Calculated properties

When a complex of a substitutional N impurity at the S site and a missing S atom (N_S–v_S) in 2H-molybdenum disulfide (2H polytype, at the measured lattice, charge 0, Cs but nearly C3v symmetry) is calculated with GGA-PBEsol, the mean distance from N to 3 Mo neighbours (for the defect's N) is 1.934 Å.